Tetrakis(tert-butoxo)hafnium adsorbed on a full inhibitor layer of acetic acid (bound by AcOH → C2H3O2* + ½ H2; 6.7 per nm²), less one molecule per cell, on bare Cu(111) (1.48 nm² cell) was studied in transition-state theory on optB88-vdW//r2SCAN+rVV10 (remark: not checked against measurements; with estimated vibrations), where its log10 of the first-order rate constant for molecular desorption in s⁻¹ at 150 °C equals 9.1, its log10 of the first-order rate constant for molecular desorption in s⁻¹ at 250 °C equals 11.4 and its log10 of the first-order rate constant for molecular desorption in s⁻¹ at 350 °C equals 12.9. Within r2SCAN, Si substituting for Ti at the coincidence interface of C54 TiSi2(001) with Ru(0001) (one antisite atom per 0.79 nm², matched at 1:3 surface cells, rotated by 29.9°, Ru strained by 2% and 1.4%, with a the shortest axis and c the longest) (remark: not checked against measurements; an idealized interface, with no sites tried inside the Ru; the conductor would break within itself first) is found to have an E_seg,FS (antisite, bulk TiSi2 substitutional site to TiSi2 fracture surface, negative if bound) of -3.43 eV. Within r2SCAN+rVV10//rev-vdW-DF2, Ru(0001) with adsorbed CHCOH (remark: the same calculation in rev-vdW-DF2 missed its lab check on binding energies) is found to have a Gibbs adsorption energy within the harmonic approximation at 200 °C and 10 Pa of -2.61 eV, a Gibbs adsorption energy within the harmonic approximation at 300 °C and 10 Pa of -2.34 eV and a Gibbs adsorption energy within the harmonic approximation at 400 °C and 10 Pa of -2.06 eV. TeOF5(OH)²⁻ (aq) (pentagonal bipyramid, 2S+1 = 1) was studied in B3LYP-D4/C-PCM with no outer waters, where its minimum Te–F bond length equals 2.031 Å, its longest Te–F bond equals 2.049 Å, its Te–oxo bond length equals 1.841 Å and its length of the Te–O(H) bond equals 1.960 Å. an O vacancy with added N near the interface of amorphous HfO2 on amorphous InGa3Zn2O8 (5.8 Å into the amorphous HfO2 from interface 1) was studied in TASK (remark: one site in one model; a metastable level in HSE06; the same calculation in HSE06 missed its lab check), where its (0/-1) charge transition level above the a-InGa3Zn2O8 VBM equals 1.70 eV. Within HSE06 (partly with r2SCAN force constants) + T-matrix and Boltzmann transport, a S-for-N substitution in beta-Si3N4 (N site at Wyckoff position 2c (3-fold axis), +1 charge state, defect density 1e20 cm⁻³, RTA at 300 K, excluding phonon scattering by free electrons or holes) (remark: the same calculation in r2SCAN missed its lab check on dopants that give free carriers; the defect's scattering is probably a little low; this method makes the pure crystal's conductivity far too high) is found to have a frequency up to which the spectral thermal conductivity integrates to 50% of κ_lat of 3.6 THz and a cutoff phonon mean free path for 50% accumulation of κ_lat of 410 nm. Within r2SCAN + T-matrix and Boltzmann transport, a Ge-for-Be substitution in bromellite (BeO) (neutral defects, 1 × 10²⁰ cm⁻³, directionally averaged) (remark: this method missed its lab check) is found to have a κph at T = 200 K of 133 W/m·K, a κph at T = 400 K of 105 W/m·K and a κph at T = 600 K of 80.0 W/m·K. Within CCSD(T)//ωB97X-D3(BJ), the ion-pair process e⁻ + BH2(CO) → [BH2]⁻ + [CO]⁺ + e⁻ (gas phase) (remark: not checked against measurements; a ground state's spin is unsure) is found to have a 0 K thermochemical threshold energy of 15.83 eV. the Cl–Fe pair (neutral atoms, isolated) (head-on approach along the lowest potential curve found, at the stated c.m. energy) was studied in scalar-relativistic MP2 (remark: not checked against measurements; less sure, as one determinant describes the pair poorly), where its closest-approach distance at 1 eV equals 1.597 Å. Within r2SCAN+rVV10, tetragonal (P42/nmc) HfO2 co-doped with Al on 12.5% and Ce on 6.25% of the cation sites, with compensating vacancies on 3.12% of the O sites (0 GPa, Hf26Al4Ce2O62 quasirandom supercell, single configuration) (remark: the tetragonal cell is distorted, and is tetragonal only on average) is found to have a cell volume normalized per cation site of 33.17 Å^3. an anatase cell of 8 TiO2 units with 1 Zn and 2 Sb occupying Ti positions (stress-free P2 structure, lowest-energy arrangement identified, parent anatase axes, a ≤ b) was studied in PBEsol (remark: the same calculation in PBEsol on the r2SCAN+rVV10 structure missed its lab check), where its electronic contribution to the permittivity along a equals 5.61, its high-frequency relative permittivity ε∞ in the b direction equals 5.61 and its optical dielectric constant along the c axis equals 5.34. Within r2SCAN, the Σ33 (225)[1-10] symmetric tilt grain boundary in CsCl-type NiAl (remark: a lower structure may exist; may depend on the cell's size) is found to have a d_min(Al-Al) of 2.62 Å, a closest Al-Ni approach of 2.29 Å and a d_min(Ni-Ni) of 2.42 Å. Within binary-encounter-Bethe (BEB) theory on Hartree-Fock orbitals with an ωB97M-V threshold, gaseous TiCl4(AsH3) (name: (arsine)tetrachlorotitanium) (remark: not checked against measurements; Hartree-Fock's electronic state may differ from DFT's) is found to have a maximum total electron ionization cross section σ_max of 19.5 Å² and an electron energy E_max at peak ionization cross section of 70 eV. Within detailed balance with unit sticking on optB88-vdW//rev-vdW-DF2, cyclopentadiene adsorbed on Al/Sc-terminated Al3Sc(111) (remark: the same calculation in rev-vdW-DF2 missed its lab check on binding energies) is found to have a base-10 logarithm of the desorption rate constant in s⁻¹ at 200 °C of 5.5, a base-10 logarithm of the desorption rate constant in s⁻¹ at 300 °C of 7.6 and a base-10 logarithm of the desorption rate constant in s⁻¹ at 400 °C of 9.0. Within r2SCAN, V_O in a-In2O3 (electron chemical potential at the CBM, ½O2 as the reservoir) (remark: a learned potential made the glass; not checked against measurements; some of its traps are shallow in r2SCAN, and may ionise in a larger cell) is found to have a root-mean-square deviation of the formation energy from its site average, charge 0 of 0.34 eV. lanthanum-doped wurtzite GaN (16.7% of cation sites) (0 GPa, Ga40La8N48 quasirandom supercell, single configuration) was studied in r2SCAN+rVV10, where its mass per unit volume equals 6.244 g/cm3, its effective frequency of polar phonons polarised perpendicular to c equals 458 cm⁻¹ and its effective polar phonon frequency along the c axis equals 427 cm⁻¹. Within transition-state theory on PBEsol with r2SCAN+rVV10's prefactor, Ir/Mo(110), single adatom at a close-packed step (remark: the same calculation in r2SCAN+rVV10 missed its lab check on barriers) is found to have a k_edge per path for hopping along the step foot (T = 25 °C) of 8.5 s⁻¹, a k_edge per path for hopping along the step foot (T = 100 °C) of 1600 s⁻¹, a k_edge per path for hopping along the step foot (T = 250 °C) of 650000 s⁻¹ and a k_edge per path for hopping along the step foot (T = 400 °C) of 1.8e+07 s⁻¹. Within RPBE//rev-vdW-DF2, CH3C(CH2)CH2* → CH3C(CH)CH2* + H* on N/Ti-terminated TiN(100) (remark: not checked against measurements) is found to have a ΔE_rxn (species adsorbed separately) of 1.52 eV. Within DD-PBE0 on HSE06 geometries, a vacancy of O in cubic Y2O3 (Ia-3) (charge +1, spin 1/2, about C1 symmetry) is found to have a net unpaired spin on all oxygen atoms combined of 0.26 electrons and a net unpaired spin on all yttrium atoms combined of 0.73 electrons. the gas-phase reaction Zr(NMe2)3(NiPr2) → Zr(NHiPr)(NMe2)3 + propene was studied in PBE0-D3(BJ) (remark: not checked against measurements), where its enthalpy of activation at 298 K (one step) equals 267.6 kJ/mol and its entropy change from reactants to transition state at 298 K and 1 bar, one step equals -12 J/(mol K). Within RPBE//rev-vdW-DF2, monatomic hydrogen adsorbed on the Si-terminated (112) facet of tetragonal-phase MoSi2 after adsorption of 16.9 fluorine atoms per square nanometer (surface cell area 1.24 nm²) (remark: the same calculation in rev-vdW-DF2 missed its lab check on clean surfaces; the surface itself rearranges; may include a further rebuilding of the surface) is found to have an E_form (ref. H2(g)) of 0.05 eV and a ΔE_ads relative to the clean surface (positive = weaker adsorption) of 0.52 eV. Within r2SCAN, a Ga atom (with a share of the trapped electrons; neighbours O at 1.84, 1.87 and 1.93 Å; nearest metal Ga at 2.43 Å; 4.58 Å from the defect) at an O vacancy holding one H (charge -1; as H on metal; the missing O was bonded to 3 Ga; nearest metals Ga at 1.9 Å, Ga at 2.0 Å, Ga at 2.6 Å, Ga at 3.2 Å and Ga at 3.4 Å) in In-Ga-O in the amorphous phase (In:Ga at. ratio 1:5) (remark: a learned potential made the glass; metals trap two of the electrons, and in HSE06 such forms are almost never as stable as charge +1) is found to have a change in atomic-sphere s occupancy Δns (same atom, with the defect minus without) of 0.07. a freestanding (101)-oriented Hf0.5Zr0.5O2 thin film 4 cation layers thick, cut from the ferroelectric orthorhombic Pca2_1 phase (polarization along c, alternating Hf and Zr planes, 1×2 supercell, 1 O²⁻ moved from the negative to the positive surface per 74 Å² cell) was studied in PBEsol on r2SCAN+rVV10 geometries (remark: not checked against measurements), where its parent bulk phase energy with the monoclinic (P21/c) bulk set to zero equals 55.2 meV per cation. Within RPBE on r2SCAN geometries, slip by 1/2[1-10] on (111) in TiAl (P4/mmm) (under 2% compressive biaxial strain in the plane) (remark: not checked against measurements) is found to have a γus (normal relaxation only) of 828 mJ/m². Within HSE06 on r2SCAN geometries, an O atom (bonded to 2 In, 1 Ga and 1 Zn; 3.62 Å from the defect) at interstitial H (charge +1; as a hydroxyl; nearest metals In at 2.6 Å, In at 2.7 Å, Zn at 3.0 Å, Zn at 3.6 Å and Zn at 3.8 Å) in amorphous InGaZnO4 of low density (4.75 g/cm³) (remark: such values missed their lab check; a learned potential made the glass) is found to have a C_Q(¹⁷O) of -4.31 MHz. Within optB88-vdW//PBE0-D3(BJ), the gas-phase reaction Ni(CH2CHCH2)Cp → Ni + cyclo[CH(CH2CHCH2)CHCHCHCH] (remark: the same calculation in ωB97M-V missed its lab check on main-group barriers; the saddle lies below the separated products; the products need a change of spin) is found to have an activation enthalpy at 298 K (one step) of 167.3 kJ/mol. Within ωB97M-V//ωB97X-D3(BJ), the gas-phase dissociation SnF4(OMe2)⁻ (in loosely held pieces) → SnF3(OMe2)⁻ (as loosely held pieces) + F (remark: not checked against measurements) is found to have an energy of dissociation at 0 K of 2.79 eV. P21/c monoclinic HfO2 with 6.25% Gd and 3.12% Ti cation-site substitution and 1.56% compensating O-site vacancies (0 GPa, Hf29Gd2TiO63 quasirandom supercell, single configuration) was studied in r2SCAN (remark: not checked against measurements), where its total energy difference with respect to the polar Pca2_1 polymorph equals -54.0 meV per formula unit. Within r2SCAN+rVV10, octafluorocyclobutane adsorbed on Si(100)-(2×1), with one H on each dimer atom (associative (non-dissociative) adsorption at 0.85 nm⁻²) is found to have a shortest nonbonded C···H distance between adsorbate C and surface H of 2.73 Å. A surface O atom (bonded to 4 La; 0.7 Å below the adsorbate-free surface's top heavy atom) beside reacted MeOH (split into CH3O (on La) and H (on La and O)) on pristine (0001) facet of hexagonal-phase La2O3 (θ = 0.83 nm⁻²) was studied in r2SCAN on r2SCAN+rVV10 geometries (remark: other products may be lower), where its ground-state Bader charge of O equals -1.36 e. the aqueous oxidation of the Si-Si bond of SiH(OH)-SiH2 in the ring SiH(OH)(SiH2)3 (a cluster model of amorphous silicon) by HO2⁻ (extra explicit H2O: 3, etchant: 1 mol/L, reaction type: multistep oxidation) was studied in ωB97M-V/C-PCM//B3LYP-D4 (remark: this method missed its lab check; the change with temperature is unreliable), where its base-10 logarithm of the per-bond Eyring rate in s⁻¹ at 80 °C and an etchant concentration of 1 mol L⁻¹ equals 9.2. Within a collision-limit estimate on ωB97M(2)//PBE0-D3(BJ) with Lindemann falloff, the gas-phase reaction SiHCl3 → SiHCl2 + Cl (remark: not checked against measurements) is found to have an upper-limit log10 k (k in s⁻¹) at 300 °C with 100 Pa of N2 as bath gas of -26.2.